According to r2SCAN, cubic CaPd3O4 in Pm-3n has a modulus of rigidity of 61 GPa and an elastic modulus of 164 GPa.

At the HSE06 with spin-orbit coupling where it matters, at 300 K level, B20 RuGe shows a HSE06 hole DOS mass of 3.45 m0.